V8C7 (P4332): theory against experiment

Density: calculated: DFT (LDA) 5.96 g/cm³; DFT (r2SCAN) 5.71 g/cm³; DFT-PBEsol 5.83 g/cm³ | expt.: 5480 kg/m³, or 5.48 g/cm³ (cubic)
C12: calculated: DFT (r2SCAN) 123 GPa | expt.: 105 GPa
C11: calculated: DFT (r2SCAN) 539 GPa | expt.: 527 GPa